Simulation summary

r2SCAN meta-GGA run on ZrCoZn4 (#51) (remark: metallic, and in good metals electrons carry most of the heat) finished: Pugh ratio (K/G) = 2.40, compressional wave velocity = 4.85 km/s, transverse wave speed c_T = 2.51 km/s, mean sound velocity v_m = 2.81 km/s, Debye temperature θ_D = 340 K, minimum lattice thermal conductivity = 0.91 W/m-K
r2SCAN+rVV10 run on K2RaSnTe4 (#121) finished: bandgap pressure coefficient α_P = -69.4 meV/GPa, calculated band gap volume deformation potential = 1.41 eV, calculated change in the smallest direct energy gap per unit volumetric strain = 1.41 eV, bulk modulus of elasticity = 20.4 GPa
r2SCAN meta-GGA run on K5NpO4(O2)2 (I-4) finished: energy above the hull (EAH) = 61 meV atom⁻¹, E_coh = 4.12 eV/atom, volumetric mass density = 4.04 g/cc, formation enthalpy with spin-orbit coupling = -1.897 eV/atom
r2SCAN meta-GGA run on Cs2KRuF6 (#225) finished: mean atoms-in-molecules (AIM) basin volume for Cs = 34.0 Å3, mean atoms-in-molecules (AIM) basin volume for K = 17.7 Å3, mean atoms-in-molecules (AIM) basin volume for Ru = 12.0 Å3, mean atoms-in-molecules (AIM) basin volume for F = 15.1 Å3
r2SCAN+U shifted to the HSE06 gap run on Ac3AgCo2O9 (#9) finished: n (λ = 589 nm, E at 20° to c) = 3.91, n (λ = 589 nm, E at 3° to b) = 4.22, n (λ = 589 nm, E at 19° to a) = 4.18
r2SCAN meta-GGA run on Ca7Ni4Si13 (#83) finished: imaginary part of the interband dielectric function at 0.5 eV = 38, imaginary part of the interband dielectric function at 0.75 eV = 33, imaginary part of the interband dielectric function at 1 eV = 30, imaginary part of the interband dielectric function at 1.25 eV = 27, imaginary part of the interband dielectric function at 1.5 eV = 24, imaginary part of the interband dielectric function at 2 eV = 24
r2SCAN meta-GGA run on FeNiB (#62) finished: magnetization = 1.20 T, electron spin polarisation at ε_F = -45 %
r2SCAN meta-GGA run on La3Al2Sn3 (Cmcm) finished: mean atoms-in-molecules (AIM) basin volume for La = 25.7 Å3, mean atoms-in-molecules (AIM) basin volume for Al = 18.6 Å3, mean atoms-in-molecules (AIM) basin volume for Sn = 35.6 Å3